First-principles data

We ran LAK ΔSCF on r2SCAN geometries on an In atom (neighbours O at 2.14, 2.14, 2.15, 2.19 and 2.22 Å; H at 2.06 Å; nearest metal In at 3.19 Å; 2.06 Å from the defect) at an O vacancy holding one H (charge +1; as H on metal; the missing O was bonded to 3 In; nearest metals In at 2.1 Å, In at 2.2 Å, In at 2.2 Å, In at 3.0 Å and In at 3.5 Å) in amorphous mixed oxide of indium, gallium and zinc in the atomic proportions 4:1:1 (remark: not checked against measurements; a learned potential made the glass; without the cell's charged background, about 0.2 eV higher per unit of positive charge) and found that its In 3d core-level binding energy shift relative to the In average in the defect-free film is 0.29 eV.
We ran rev-vdW-DF2 on the band of the Mo-C stretch of CH3 bonded to Mo and Si (mixed with the skeletal bend at Si bonded to three C and three Mo; symmetric Mo-Si stretch of Si bonded to three C and three Mo; one mode per cell) at the reacting site before the step Cl* + SiMe3* → SiMe3Cl (earlier: SiMe3Cl dissociates at its bond to Cl) on clean (110) surface of molybdenum (1.1 nm² cell) (remark: not checked against measurements) and found that its IR intensity per cell with the field normal to the surface is 5.0 km/mol.
We ran HSE06 ΔSCF on r2SCAN+rVV10 geometries on a C atom (bonded to H, 2 C and Pt; one of 4 alike) of intact adsorbed Pt(MeCp)Me3 on HfO$_2$(-111) (monoclinic, clean surface) (coverage 0.76 per nm²) (remark: its lab check passed, but had no case like this) and found that its C 1s BE (vs. E$_{vac}$ of the adsorbate-free surface, one-point calibration to experiment) is 290.20 eV.
We ran PBEsol ΔSCF on r2SCAN+rVV10 geometries on a surface Ta atom (bonded to 2 H and 10 Ta; level with the adsorbate-free surface's top heavy atom; one of 2 alike) beside reacted GeH4 (split into GeH (on Ta) and 3 × H (on Ta)) on clean (110) surface of tantalum (coverage 0.81 per nm²) (remark: its lab check passed, but had no case like this; other products may be lower) and found that its Ta 4f7/2 core-level binding energy (CLBE, Fermi-level reference, aligned to one measured peak) is 22.02 eV and its tantalum 4f7/2 core-electron binding energy shift (ΔCEBE) from the same level in the substrate is 0.45 eV.
We ran r2SCAN on r2SCAN+rVV10 geometries on a C atom (bonded to H, C and 2 Co, and to Ir of the surface) of intact adsorbed dicobalt hexacarbonyl tert-butylacetylene on Ir(111) with a quarter monolayer of O adsorbed at fcc hollows in a (2×2) pattern (coverage 0.98 per nm²) (remark: at best metastable, as a reacted form is lower) and found that its ground-state q$_{Bader}$(C) is -0.46 e.
When W transport along the coincidence interface of Cu(111) with β-Si$_3$N$_4$(0001) (matched at 9:1 surface cells, rotated by 0°, Si3N4 strained by -0.3% and -0.3%) is calculated with GGA-PBEsol (remark: the same calculation in r2SCAN missed its lab check; an idealized interface), the substitutional W energy relative to the most stable W site there is 0.00 eV, the ΔE(W_Cu–V_Cu) vs. the lowest-energy W configuration there is 0.63 eV and the relative stability of the W interstitial/interstitialcy (energy above the lowest-energy W state there) is 0.43 eV.
We ran r2SCAN+rVV10 on Ti(OiPr)4 adsorbed on hydroxylated wurtzite ZnO(0001), with 5.6 bridging OH per nm² (coverage 0.69 per nm², intact) (remark: not checked against measurements; partly dissociated, with a bond stretched by over 18%; the slab has an unscreened polarization field; a bond of the surface opens) and found that its adsorption energy, defined as E(adsorbate/surface) − E(surface) − E(free adsorbate) is -2.75 eV.
We ran TASK on a Si vacancy near the interface of SiO2 on 4H-SiC(11-20) (6.8 Å into the 4H-SiC from interface 1, at a site bonded to 4 C) (remark: one site in one model; a metastable level in HSE06; the defect moves or rebonds away from this site; the same calculation in HSE06 missed its lab check) and found that its ε(+1/-1) − E$_{VBM}$, 4H-SiC is 1.40 eV.
When Al(Me-amd)(C2H5)2 adsorbed on Al/Cu-terminated θ-CuAl2(101) (Me-amd: N,N'-dimethylacetamidinate) is calculated with detailed balance with unit sticking on r2SCAN+rVV10//rev-vdW-DF2 (remark: the same calculation in rev-vdW-DF2 missed its lab check on binding energies), the log10 k$_{des}$ (s⁻¹) at 200 °C is 2.6, the log10 k$_{des}$ (s⁻¹) at 300 °C is 5.6 and the log10 k$_{des}$ (s⁻¹) at 400 °C is 7.6.
We ran harmonic transition-state theory on RPBE//rev-vdW-DF2 on Cu(111): cyclo[CCH(O)CHCHCH]* → cyclo[C(O)CCHCHCH]* + H* and found that its log10 of the forward rate constant in s⁻¹ at 200 °C is 9.5, its log10 of the forward rate constant in s⁻¹ at 300 °C is 10.2, its log10 of the forward rate constant in s⁻¹ at 400 °C is 10.7 and its log10 of the reverse reaction rate per site in s⁻¹ at unit coverages and 300 °C is 9.9.
We ran optB88-vdW//rev-vdW-DF2 on the elementary step CO* -> C* + O* on the Rh(100) surface (remark: not checked against measurements) and found that its reaction energy for separately adsorbed reactants and products is 0.37 eV.
When gaseous PbF4 (name: lead tetrafluoride) is calculated with binary-encounter-Bethe (BEB) theory on Hartree-Fock orbitals with an ωB97M-V threshold (remark: this method missed its lab check; too low, as an outer core shell is left out), the maximum total electron ionization cross section σ$_{max}$ is 6.74 Å².
When Al on Y's site next to Si on Y's site in cubic Y2O3 (space group Ia-3) (charge 0, spin 1/2, on the Y site with 6 O at a mean 2.28 Å and the Y site with 6 O at a mean 2.28 Å, about C1 symmetry, nucleus: O with 4 Y at 2.22 to 2.37 Å, 2.37 Å from the atom with the most spin) is calculated with r2SCAN on HSE06 geometries (remark: this charge is never the stable one; in a test radical the isotropic part was over 25% off the all-electron value), the Fermi contact hyperfine coupling a$_{iso}$ of ¹⁷O is -18.2 MHz and the ¹⁷O anisotropic hfi parameter (A∥ − a)/2 is -3.30 MHz.
We ran HSE on Fe on Ga's site next to S on O's site in beta-Ga2O3 (space group C2/m) (in its lowest form at each charge) (remark: the supercell may bias an open shell's anisotropy; not checked against measurements) and found that its dΔE_f/dε for (001) in-plane biaxial strain (positive in tension), q = +2, ε$_F$ = 0 at the VBM is -129 meV/% and its strain sensitivity of the charged-state formation energy at the VBM, q = +2, uniaxial tensile stress along [100], signed per unit tensile strain is 25 meV/%.
When P substituting for Al at the Σ5 (210)[001] symmetric tilt grain boundary in RuAl with the CsCl structure (one solute atom per 1.19 nm²) is calculated with RPBE (remark: not checked against measurements), the ΔW$_{sep}$ per solute atom (Rice-Wang), solute at the most stable site of either fracture surface, negative for embrittlement is 0.15 eV.
When Ba-alloyed RP Sr$_5$Ti$_4$O$_{13}$ (2 Sr → Ba per 2 f.u.) (lowest arrangement found, stress-free, space group Cm) is calculated with r2SCAN+rVV10 (remark: not checked against measurements), the average Sr bond length is 2.706 Å, the minimum Sr bond distance d$_{min}$ is 2.463 Å, the effective coordination number (ECoN) of Sr is 10.3, the maximum displacement of strontium atoms from their ideal sites is 0.07 Å, the average Ba bond length is 2.810 Å and the minimum Ba bond distance d$_{min}$ is 2.759 Å.
We ran r2SCAN on HSE06 geometries on Hg on Si's site in alpha-quartz SiO2 (space group P3221) (charge +1, spin 3/2, about C1 symmetry, nucleus: Si with 4 O at 1.59 to 1.69 Å, 3.96 Å from the atom with the most spin) (remark: a lower, rearranged state exists; the ground state is unsure) and found that its Voronoi spin population of the atom is -0.011 electrons.
We ran CCSD(T)//ωB97X-D3(BJ) on the gas-phase dissociative electron attachment e⁻ + BCl$_2$(acac) → BCl$_2$ + acac⁻ (acac: acetylacetonato) (remark: not checked against measurements) and found that its thermodynamic threshold energy at 0 K is 2.99 eV.
We ran HSE06 (partly with r2SCAN force constants) + T-matrix and Boltzmann transport on Fe substituting for Sn in cassiterite (SnO$_2$) (charge -1, 5 unpaired electrons, no free-carrier scattering, 1e20 defects/cm³, averaged over directions) (remark: the same calculation in r2SCAN missed its lab check on dopants that give free carriers; leaves out scattering by the defect's spin or reorientation) and found that its κ$_{lat}$ at 300 K with the defects modeled as pure mass disorder is 43.4 W m⁻¹ K⁻¹.
When the etch reaction CdF2(s) + NH3(g) → CdF2(NH3)(g) of CdF$_2$ bulk phase (space group Fm-3m) is calculated with rev-vdW-DF2//r2SCAN+rVV10 (remark: only r2SCAN+rVV10 has a lab check's verdict), the overall reaction energy per atom removed is 1.81 eV.
We ran PBEsol ΔSCF on r2SCAN+rVV10 geometries on a surface N atom (bonded to 4 Ta, and to Hf of the adsorbate; 0.2 Å above the adsorbate-free surface's top heavy atom) beside intact adsorbed Hf(NEtMe)4 on clean cubic TaN(100) in a distorted geometry (coverage 0.65 per nm²) (remark: its lab check passed, but had no case like this; the thin slab distorts; the surface is metastable, as it has a lower form; the slab is probably too thin, so it may be 0.4 eV off) and found that its N 1s core-level binding energy (CLBE, Fermi-level reference, aligned to one measured peak) is 398.03 eV and its nitrogen 1s core-electron binding energy shift (ΔCEBE) from the same level in the substrate is -0.61 eV.
We ran r²SCAN on an O atom (bonded to 3 In; 3.33 Å from the defect) at interstitial H (charge -1; as H on metal; nearest metals In at 1.9 Å, In at 2.0 Å, In at 2.8 Å, Zn at 3.0 Å and In at 3.2 Å) in amorphous indium-zinc oxide (5:1 In:Zn) (remark: such values missed their lab check; a learned potential made the glass; usually not the lowest form at this charge; includes a lasting rearrangement of the glass) and found that its C_Q (e²qQ/h) of ¹⁷O is 4.91 MHz and its electric-field-gradient (EFG) asymmetry η is 0.72.
When anatase TiO2 with 2 In for Ti and 1 Mo for Ti in 16 formula units (lowest arrangement found, stress-free, space group C2, the ideal anatase cell's axes a ≤ b) is calculated with PBEsol on r2SCAN+rVV10 geometries (remark: not checked against measurements), the average a-axis dynamical effective charge of molybdenum is 6.14 e, the site-averaged b-axis Born effective charge of molybdenum is 6.14 e, the mean Z*$_{cc}$(Mo) is 6.92 e, the average a-axis dynamical effective charge of oxygen is -3.04 e, the site-averaged b-axis Born effective charge of oxygen is -3.04 e and the mean Z*$_{cc}$(O) is -2.66 e.
When N_O near the SiO$_2$/GaN polar-face interfaces (2.3 Å into the amorphous SiO2 from interface 1, the Ga face, (0001), of GaN against SiO2, at a site bonded to 2 Si) is calculated with HISS (remark: one site in one model; shallow levels aren't counted), the most stable defect charge state with the Fermi energy at the valence-band maximum of GaN is 1 e and the lowest-energy charge state with the Fermi level at the GaN CBM is -1 e.
We ran LAK on r2SCAN geometries on an H atom (neighbours Zn at 1.68 Å (which has 3 O), In at 1.98 Å (6 O); nearest O at 2.41 and 2.74 Å) at an O vacancy with one H 4.1 Å away (charge 0; as H on metal; the missing O was bonded to 2 In, 1 Ga and 1 Zn; the metals nearest to the vacant site are In at 1.9 Å, In at 2.1 Å, Zn at 2.2 Å, Ga at 3.3 Å and Ga at 3.4 Å) in amorphous InGaZnO$_4$ (a-InGaZnO$_4$) (remark: a learned potential made the glass; it may ionize in a larger cell; this form is never the stable one in HSE06) and found that its spin-up minus spin-down s-electron count in the atomic PAW sphere is 0.003 electrons.
We ran HSE06 ΔSCF on r2SCAN+rVV10 geometries on a C atom (in C4H13N2Si; bonded to 3 H and C; one of 2 alike) of the adsorbed product of the step N-SiH2(NEt2)* + NH2 → N-SiH(NH2)(NEt2)* + H (earlier: SiH2(NEt2)2 binds at N-H and loses NEt2 as HNEt2) on β-Si$_3$N$_4$(0001) (6.0 NH$_2$/nm², 6.0 NH/nm²) (coverage 0.67 per nm²) (remark: not checked against measurements; the product may have lower forms) and found that its core-level C 1s binding-energy shift relative to C bonded to 3 H and C in gaseous SiH2(NEt2)2 is -0.96 eV.
When aqueous-phase [Zr(C$_6$H$_6$NO$_6$)(OH)(H$_2$O)$_3$] (dodecahedral, singlet, ligand bound by 1 amine N and 3 carboxyl O; ligand, in any protonation state: nitrilotriacetate) is calculated with B3LYP-D4/C-PCM with 12 explicit outer waters, the d$_{av}$(Zr–O_carboxyl) is 2.177 Å, the average Zr–N(amine) bond length is 2.518 Å, the average Zr–OH bond length is 2.043 Å, the mean zirconium–oxygen distance for inner-sphere water ligands is 2.289 Å, the number of H-bonds donated to outer-shell waters is 6 and the number of H-bonds accepted from outer-shell waters is 6.
We ran HSE06 on r2SCAN geometries on a Ga atom (bonded to 4 O; 3.83 Å from the defect) at an O vacancy holding one H (charge -1; as H on metal; the missing O was bonded to 4 In; nearest metals In at 2.0 Å, In at 2.1 Å, In at 2.3 Å, In at 2.4 Å and In at 3.8 Å) in amorphous indium-gallium oxide (1:1 In:Ga) (remark: such values missed their lab check; a learned potential made the glass; it may ionize in a larger cell; metals trap two of the electrons, and in HSE06 such forms are almost never as stable as charge +1) and found that its ⁷¹Ga quadrupole coupling constant (C_Q) is -24.2 MHz.
We ran rev-vdW-DF2//r2SCAN+rVV10 on the ligand transfer F* + TiBr4 → Br* + TiFBr3, which hands Br to a top Zr atom (originally bonded to 6 F) on β-phase ZrF$_4$(100) (1.54 nm² cell) (remark: r2SCAN+rVV10 missed its lab check on barriers; a higher saddle may lie on the way; the saddle may be that of another motion) and found that its activation energy from the adsorbed state is 0.16 eV, its E$_{TS}$ relative to the separated reactants is -0.31 eV and its reverse barrier from the adsorbed products is 0.07 eV.
When an added O atom (bonded to 1 Si at 1.62 Å and 1 Hf at 1.97 Å with an angle of 149°; 0.7 Å into the amorphous SiO2 from the interface) at interstitial O (charge 0; 0.7 Å into the amorphous SiO2 from the interface) in a stack of bilayer of a-HfO$_2$ on top of a-SiO$_2$ is calculated with PBEsol ΔSCF on HSE06 geometries (remark: atoms' shifts narrowly missed their lab check; one small model of the interface; includes a wider rearrangement of the stack; atoms move off their sites; includes this model's interface dipole), the O 1s binding energy shift relative to the average inside the defect-free amorphous HfO$_2$ is 0.55 eV, the O 1s ΔBE (initial-state part, ref. mean BE inside a-HfO$_2$ without the defect) is -0.07 eV and the final-state contribution to the O 1s core-level shift relative to the mean line inside defect-free amorphous HfO$_2$ is 0.62 eV.
When an In atom (bonded to 6 O at 2.12 to 2.26 Å) in amorphous indium-gallium oxide (3:1 In:Ga) (defect-free, quenched sample 8) is calculated with r²SCAN (remark: such values missed their lab check, which had only other elements; a learned potential made the glass), the quadrupole coupling constant C_Q of ¹¹⁵In is 157 MHz and the electric-field-gradient (EFG) asymmetry η is 0.68.
We ran HISS on interstitial hydrogen in amorphous indium gallium zinc oxide (In:Ga:Zn = 3:2:1) (Fermi level at the conduction band minimum, against ½H2) (remark: a learned potential made the glass; the activation energy is too high, to judge by measurements) and found that its inter-sample standard deviation of the lowest formation energy plus the long-range migration barrier, charge state +1 is 0.09 eV.